In3AlP2N2 (space group Imm2) by r2SCAN → E_form -0.24 eV atom⁻¹
SbBP2 (space group P3m1) by PET-MAD-S 1.6 (machine-learned potential) → elastic stiffness constant C11 175.7 GPa, elastic stiffness constant C12 40.29 GPa, elastic stiffness constant C13 16.90 GPa, elastic stiffness constant C33 110.6 GPa, elastic stiffness constant C44 -0.93 GPa